Calculated properties

Compound; Symmetry; System; Functional; Remark; Result
MnMo5; Cmmm; -; DFT-PBEsol; not the ground state; "D(E) averaged from about 0.2 eV below to about 0.2 eV above EF 1.006 states/eV per atom; degree of spin polarisation around EF 33.91 %; shear modulus (VRH average) 111.0 GPa; E_Hill 285.9 GPa; largest atomic spin magnetic moment 1.330 Bohr magnetons; VRH Poisson's ratio 0.288"
SrO4; C2/c; strained +3.6% in shear between [100] and [010]; DFT (LDA); -; "D(E) averaged from about 0.2 eV below to about 0.2 eV above EF 0.982 states/eV per atom; E_strain 1.076 meV atom⁻¹; shear component of the stress tensor 0.889 GPa"
In2Pd6Sc; P-62m; -; r2SCAN+rVV10; -; D(E) averaged from about 0.2 eV below to about 0.2 eV above EF 0.383 states/eV per atom
AuHf3N; Pm-3m; -; DFT-PBEsol; -; "D(E) averaged from about 0.2 eV below to about 0.2 eV above EF 0.525 states/eV per atom; shear modulus (VRH average) 93.13 GPa; E_Hill 240.5 GPa; elastic stiffness c11 364.9 GPa; elastic stiffness c12 105.5 GPa; elastic stiffness c44 74.43 GPa"
Mg3Au4Al; I4/mmm; -; DFT-r2SCAN; -; D(E) averaged from about 0.2 eV below to about 0.2 eV above EF 0.240 states/eV per atom
CaMn2C2; Fddd; spins ferromagnetic; v2-sregTM; -; "D(E) averaged from about 0.2 eV below to about 0.2 eV above EF 0.445 states/eV per atom; degree of spin polarisation around EF -47.63 %; largest atomic spin magnetic moment 1.033 Bohr magnetons"
NiCo6Al; P4/mmm; -; DFT (LDA); -; "D(E) averaged from about 0.2 eV below to about 0.2 eV above EF 1.431 states/eV per atom; degree of spin polarisation around EF -56.22 %; largest atomic spin magnetic moment 1.519 Bohr magnetons; MAE (positive for easy axis) 0.009 meV atom⁻¹; Ku 0.139 MJ/m³; orbital moment m_orb of the most strongly magnetic element 0.065 Bohr magnetons"
InPd3NiSb; P3m1; -; DFT-r2SCAN; -; D(E) averaged from about 0.2 eV below to about 0.2 eV above EF 0.534 states/eV per atom